PBEsol gives Ir$_7$Sn in Fm-3m a volume of 14.6 Å³/atom.